Computed values

We ran rev-vdW-DF2 on c-[C(CHCH3)CHCHCHCHCH]* + O* → c-[C(CHCH2)CHCHCHCHCH]* + OH* on Ru(10-11) and found that its stretched C-H bond length in the TS geometry (bond breaking) is 1.43 Å, its forming H-O bond distance at the TS is 1.35 Å, its magnitude of the TS imaginary frequency with the slab atoms held fixed is 1462 cm⁻¹, its total net Bader charge of the adsorbed species in the TS geometry is -1.24 e and its E_ZPE(TS) − E_ZPE(IS) is -0.15 eV.